Computed values

formula & system & method & remark & effective two-electron correlation energy (U_eff) [eV] \\
\hline
one N atom replacing one O atom in a-InGaZnO$_{4}$ cooled at a rate of 270 K ps⁻¹ & at an O site originally bonded to Ga at 1.89 Å, Zn at 2.04 Å, Zn at 2.04 Å, Zn at 2.10 Å & HSE06 hybrid DFT & a learned potential made the glass; not checked against measurements, and a related check on crystals missed; a single hole may be bound too weakly; one site in one model; may include the glass's own relaxation & -0.45 \\